Simulation summary

Task: estimate the harmonic transition-state theory on optB88-vdW//rev-vdW-DF2 result for the reaction Si2H6* → 2 SiH3* on Mo(110) precovered with 10.7 F per nm² (1.12 nm² cell) (remark: the same calculation in rev-vdW-DF2 missed its lab check on clean surfaces' barriers; the layer rearranges into a higher form than its reference, and a lower one may exist; an adsorbed state may be short-lived; it may split as it lands; the layer has a lower arrangement that the search missed; only an estimate, as no saddle converged; further bonds break past the saddle).
Answer: log10 of the forward rate constant in s⁻¹ at 200 °C 5.6, log10 of the forward rate constant in s⁻¹ at 300 °C 6.5 and log10 of the forward rate constant in s⁻¹ at 400 °C 7.1

Q: What does harmonic transition-state theory on rev-vdW-DF2 give for the reaction Ti(N(CH3)2)2(NH3)* → Ti(HN(CH3)2)(N(CH3)2)(NH2)* on N/Ti-terminated TiN(100) (remark: this method missed its lab check on barriers)?
A: The log10 of the forward rate constant in s⁻¹ at 200 °C is 4.5, the log10 of the forward rate constant in s⁻¹ at 300 °C is 6.0, the log10 of the forward rate constant in s⁻¹ at 400 °C is 7.1 and the base-10 logarithm of the reverse reaction rate constant in s⁻¹ at 300 °C is 6.1.

Task: estimate the harmonic transition-state theory on RPBE//rev-vdW-DF2 result for the reaction HCN* → CN* + H* on Si-terminated tetragonal MoSi2(112) (remark: the surface itself rearranges).
Answer: log10 of the forward rate constant in s⁻¹ at 200 °C 1.7, log10 of the forward rate constant in s⁻¹ at 300 °C 3.8 and log10 of the forward rate constant in s⁻¹ at 400 °C 5.3

Task: estimate the harmonic transition-state theory on rev-vdW-DF2 result for the reaction CH2C(O)CHC(CH2)O* + O* → CH2C(O)CHC(CH)O* + OH* on Ru(10-11) (remark: this method missed its lab check on barriers).
Answer: lg(kf/s⁻¹) at 200 °C, site-normalised, unit coverages -4.5, lg(kf/s⁻¹) at 300 °C, site-normalised, unit coverages -1.4, lg(kf/s⁻¹) at 400 °C, site-normalised, unit coverages 0.7 and log10 kb (s⁻¹ per site, unit coverages) at 300 °C 4.0

Q: What does harmonic transition-state theory on RPBE//rev-vdW-DF2 give for acac ligand loss from AlH(acac)* to give AlH* and acac* on NiAl(110) with Al/Ni termination (acac: acetylacetonate)?
A: The log10 of the forward rate constant in s⁻¹ at 200 °C is -4.9, the log10 of the forward rate constant in s⁻¹ at 300 °C is -1.7, the log10 of the forward rate constant in s⁻¹ at 400 °C is 0.5 and the log10 kb (s⁻¹ per site, unit coverages) at 300 °C is 9.1.

Q: What does harmonic transition-state theory on r2SCAN+rVV10//rev-vdW-DF2 give for the reaction Rh(C2H4)(acac)* → Rh(acac)* + C2H4* on Rh(111) (acac: acetylacetonate) (remark: the same calculation in rev-vdW-DF2 missed its lab check on barriers; the saddle has no imaginary mode on a rigid slab; the slab's lower magnetic state isn't used)?
A: The log10 of the forward rate constant in s⁻¹ at 200 °C is 10.3, the log10 of the forward rate constant in s⁻¹ at 300 °C is 10.9, the log10 of the forward rate constant in s⁻¹ at 400 °C is 11.3 and the log10 kb (s⁻¹ per site, unit coverages) at 300 °C is 12.5.

Task: estimate the harmonic transition-state theory on rev-vdW-DF2 result for the bond scission of adsorbed COOH that gives CO* and OH* on Si-terminated C54-type TiSi2(111) (remark: this method missed its lab check on barriers).
Answer: log10 of the forward rate constant in s⁻¹ at 200 °C 7.3, log10 of the forward rate constant in s⁻¹ at 300 °C 8.5, log10 of the forward rate constant in s⁻¹ at 400 °C 9.4 and log10 kb (s⁻¹ per site, unit coverages) at 300 °C -3.1

Task: estimate the harmonic transition-state theory on r2SCAN+rVV10//rev-vdW-DF2 result for the splitting of adsorbed cyclo[CH(SiI3)CHCHCHCH] into surface-bound Cp and SiI3 fragments on the PtSi(011) slab terminated by silicon (cell edges b < a < c) (remark: the same calculation in rev-vdW-DF2 missed its lab check on barriers).
Answer: log10 of the forward rate constant in s⁻¹ at 200 °C -1.4, log10 of the forward rate constant in s⁻¹ at 300 °C 1.3, log10 of the forward rate constant in s⁻¹ at 400 °C 3.2 and log10 of the reaction probability per gas-surface collision at 300 °C 0.0